Calculated properties

1. α-cristobalite SiO2(101) with 4.9 single silanols per nm², C atom (in C6H20HfN3O3Sn; bonded to 3 H and N; C-N 1.45 Å; one of 4 alike) of the adsorbed product of the step Sn-O-H* + Hf(NMe2)4 → Sn-O-Hf(NMe2)3* + HNMe2 (earlier: SnCl4 binds at O-H and loses Cl as HCl, then H2O replaces the grafted group's Cl with OH, releasing HCl (three times)), coverage 0.61 per nm²: HSE06 ΔSCF on r2SCAN+rVV10 geometries (remark: not checked against measurements; the product may have lower forms) C 1s binding energy shift relative to C bonded to 3 H and one N in gas-phase TDMAH 0.11 eV
2. β-Si3N4 (P63/m), vacancy of Si next to interstitial H, charge -3, Cs symmetry, local vibrational mode: the 2nd highest of 2 found about its light atoms, a bend or wag of H across its bond to N: PBEsol at r2SCAN's lattice harmonic vibrational frequency 1154 cm-1
3. e + WF(NH<sub>2</sub>) → NH<sub>2</sub> + WF+ + 2e (dissociative ionization, gas phase): CCSD(T)//ωB97X-D3(BJ) (remark: not checked against measurements; a ground state's spin is unsure) thermochemical threshold at 0 K 12.44 eV
4. (OH + H)/Ge(100)-(2×1) (one pair per dimer, all OH on one side of the row), adsorbed product of the step O-H* + SiMe3(NMe2) → O-SiMe3* + HNMe2, coverage 0.78 per nm²: r2SCAN on r2SCAN+rVV10 geometries (remark: the product may have lower forms) E<sub>vac</sub>(with adsorbate) − E<sub>vac</sub>(without adsorbate) -0.08 eV
5. gaseous WF4Cl, name: chlorotetrafluorotungsten: ωB97M-V without VV10//ωB97X-D3(BJ) (remark: not checked against measurements) average static electronic dipole polarizability 8.29 Å^3
6. gas-phase abstraction Ir(EtCp)(chd) + H → Ir(cyclo[C(CHCH3)CHCHCHCH])(chd) + H2, chd: 1,3-cyclohexadiene: ωB97M-V//ωB97X-D3(BJ) Eckart κ(T) for the highest transition state at T = 100 °C 3.5, Eckart κ(T) for the highest transition state at T = 200 °C 2.2, Eckart κ(T) for the highest transition state at T = 300 °C 1.7, Eckart κ(T) for the highest transition state at T = 400 °C 1.5
7. CTa (Fm-3m, no. 225), glide on (111) with slip vector 1/2[1-10]: r2SCAN Burgers vector magnitude of the slip 3.155 Å
8. V_O–2H complex near the a-SiO<sub>2</sub>/a-InGaZnO<sub>4</sub> interface in model 2, 5.7 Å into the amorphous SiO2 from interface 1: HISS (remark: one site in one model; the passivant doesn't stay bonded at the defect; includes a wider rearrangement of the stack; its depth differs with its charge; not checked against measurements) passivation energy gain relative to 2 free H atoms (positive = bound), for the Fermi level at E<sub>V</sub> in a-InGaZnO<sub>4</sub> 9.54 eV, total energy gain from adding 2 free H atoms, with the Fermi level in the middle of the gap of amorphous InGaZnO<sub>4</sub> 5.98 eV
9. unsupported (101) nanosheet comprising 3 cationic layers of t-Hf<sub>0.5</sub>Zr<sub>0.5</sub>O<sub>2</sub> (P42/nmc), indexed on a 3.6 × 3.6 × 5.2 Å cell, Hf and Zr in alternate planes, bare: r2SCAN on r2SCAN+rVV10 geometries (remark: not checked against measurements; it may have no barrier to the lower form; only metastable) γ<sub>surf</sub> (mean of both faces) 1.26 J/m2, energy with respect to the bulk monoclinic (P21/c) phase 707.5 meV per cation, abs. face-to-face vacuum-level offset 0.04 eV
10. glassy Si<sub>4</sub>O<sub>5</sub>N<sub>2</sub>, one triplet O2 molecule, at one cell's bottleneck, in a ring of 8 Si, 3 N and 5 O atoms, centred 1.96 Å from the nearest atom of the undisturbed glass, closest contact O to O 2.42 Å: PBE0-D3(BJ) on r2SCAN+rVV10 geometries (remark: not checked against measurements; a learned potential made the glass; the search can miss sites where the gas takes an electron or reacts) bottleneck energy of the easiest permeation path through the glass, relative to the permeant in vacuum 0.92 eV, overall diffusion barrier along the optimal minimum-energy path (MEP) through the glass, referenced to the lowest-energy site 1.00 eV
11. Al<sub>2</sub>Cu (I4/mcm, no. 140), hydrogen atoms inserted at random interstitial positions, 2.9 per 100 lattice sites: PBEsol typical spacing from one hydrogen atom to the closest other hydrogen atom 4.37 Å, typical d<sub>NN</sub>(H→Cu) 3.21 Å, typical d<sub>NN</sub>(H→Al) 1.66 Å, typical spacing from one copper atom to the closest other copper atom 2.42 Å, typical d<sub>NN</sub>(Cu→Al) 2.51 Å, typical spacing from one aluminum atom to the closest other aluminum atom 2.71 Å
12. pristine molybdenum (110) substrate, surface Mo atom (bonded to 10 Mo, and to 2 C of the adsorbate; 0.2 Å above the adsorbate-free surface's top heavy atom) beside intact adsorbed pyrrole, coverage 0.89 per nm²: r2SCAN on r2SCAN+rVV10 geometries ground-state Bader charge of Mo 0.23 e, final-state partial charge on Mo from Bader analysis, including the charge of the core hole -0.21 e
13. H-terminated GaN(0001), reaction H2O(g) + H* → OH* + H2(g) (exchange with a surface group; the molecule's H atom bonds to the surface group's H atom, and the rest of the molecule stays on the surface) at a surface Ga atom, H on three top atoms in four, 1.05 nm² cell: r2SCAN+rVV10 (remark: the saddle covers only part of the step) transition-state Bader charge of the reacting Ga atom 1.67 e, transition-state Bader charge of the reacting O atom -1.25 e
14. single H2O inserted into amorphous In-Ga-Zn oxide (1:3:2 cation ratio) as an intact molecule or an OH pair, Fermi level at the conduction band minimum, against water vapour: HISS (remark: a learned potential made the glass; not checked against measurements, and a related check on crystals missed; without dispersion) standard deviation over sites beside voids of the formation energy (charge 0, as two hydroxyls) 0.35 eV, standard deviation over sites beside voids of the formation energy (charge 0, as a whole molecule) 0.22 eV
15. perovskite SrTiO3 with 1 Mg for Sr in 4 formula units, stress-free, space group Pm, pseudocubic axes a ≤ b ≤ c, single domain at 0 K and fixed strain: LDA (remark: the same calculation in r2SCAN+rVV10 missed its lab check; the cell is polar, so this may be a frozen ferroelectric's response; omits the quantum motion that keeps real SrTiO3 non-polar) smallest principal static dielectric constant ε<sub>s</sub>,min 27.1, intermediate principal value of the static permittivity tensor 59.3, static dielectric constant ε<sub>s</sub> (largest principal component) 95.1
16. clean (010)-oriented β-Ga<sub>2</sub>O<sub>3</sub> slab, reaction Ga(acac)3* + 3 H* (on O) → Ga vacancy holding 3 H + Ga(acac)3(g) at a top Ga atom (originally bonded to 3 O), 1.37 nm² cell: r2SCAN+rVV10 (remark: not checked against measurements; crowded by its periodic images; the surface is metastable, as it has a lower form) energy to desorb the etch product 4.45 eV